Within vdW-DF2, adsorbed XeF2 on θ-phase TaN(0001) with every next-layer N site taken by NH (coverage 1.12 per nm², reacted: split into Xe (unbound) and 2 × HF (with H from the surface, unbound), 2 Xe-F bonds opened) (remark: an idealized termination) is found to have a shortest bond from adsorbate F to surface H of 0.97 Å.